Simulation summary

crystal; symmetry; case; method; remark; surface energy [J/m2]
KPd3Hg2; P6/mmm; (30-31) surface; DFT-r2SCAN; -; 0.82
HfFeAl; Cmcm; (011) surface; DFT-r2SCAN; -; 2.31
orthorhombic LaPd3Pt2; Cmmm, orthorhombic; (131) surface; DFT (LDA); -; 1.78
triclinic Bi14MoO24; P1, triclinic; (1-11) surface; DFT-r2SCAN; -; 0.25
cubic Mn6Ni16As7; Fm-3m, cubic; (100) surface; DFT-r2SCAN; -; 1.56
SrLaMnNbO6; Pc; (010) surface; DFT-r2SCAN; -; 1.04
tetragonal ditantalum silicide (Ta2Si); I4/mcm, tetragonal; (312) surface; DFT-r2SCAN; -; 2.80
Ca2MgTeO6; P21/c; (11-2) surface; r2SCAN+rVV10; -; 1.66
orthorhombic SrLaInO4; Pnma, orthorhombic; (410) surface; DFT-r2SCAN; -; 0.99
orthorhombic Sr23MgHf4O32; Cmmm, orthorhombic; (110) surface; DFT-r2SCAN; -; 0.63
hexagonal Zr6NiGa2; P-62m, hexagonal; (11-21) surface; DFT-r2SCAN; -; 1.73
cubic Mg26GeSe27; Fm-3m, cubic; (100) surface; DFT-r2SCAN; -; 0.39
monoclinic Mg4Al; C2/m, monoclinic; (60-1) surface; r2SCAN+rVV10; -; 0.81
monoclinic KLi3Al4Se6; C2/m, monoclinic; (001) surface; r2SCAN+rVV10; may be polar; 1.23
cubic TlCu3S3; Pm-3n, cubic; (211) surface; DFT-r2SCAN; -; 0.35
monoclinic Ta4Nb2C5; C2/m, monoclinic; (131) surface; DFT-r2SCAN; -; 1.92